Calculated properties

[Boltzmann transport at a constant relaxation time (r²SCAN's bands fitted to HSE06's, with spin-orbit coupling)] chalcopyrite CdSiAs2 [#122], temperature: 600, bands: hse06, doping: 20: Seebeck coefficient at 600 K and an electron concentration of 10²⁰ cm⁻³ in the constant relaxation time approximation = -147 μV/K, conductivity effective mass at an electron concentration of 10²⁰ cm⁻³ and 600 K = 0.34 mₑ, n-type Fermi surface complexity factor N_v*K* at 10²⁰ cm⁻³ and 600 K = 2.6, (S²σ)_max for electron doping (CRTA, τ = 10 fs, T = 600 K) = 49.7 μW/(cm K²), peak thermoelectric power factor (PF) for electrons along the most favorable axis at 600 K with a constant relaxation time of 10 fs = 58.0 μW/(cm K²), n-type power factor anisotropy at 600 K (best-axis peak over worst-axis value at the same doping) = 1.2
[Boltzmann transport at a constant relaxation time (r²SCAN's bands fitted to HSE06's, with spin-orbit coupling)] ZnCdGe2P4 [#82], temperature: 600, bands: hse06, doping: 20: Seebeck coefficient at 600 K and an electron concentration of 10²⁰ cm⁻³ in the constant relaxation time approximation = -176 μV/K, conductivity effective mass at an electron concentration of 10²⁰ cm⁻³ and 600 K = 0.33 mₑ, n-type Fermi surface complexity factor N_v*K* at 10²⁰ cm⁻³ and 600 K = 4.1, (S²σ)_max for electron doping (CRTA, τ = 10 fs, T = 600 K) = 54.1 μW/(cm K²), peak thermoelectric power factor (PF) for electrons along the most favorable axis at 600 K with a constant relaxation time of 10 fs = 62.5 μW/(cm K²), n-type power factor anisotropy at 600 K (best-axis peak over worst-axis value at the same doping) = 1.5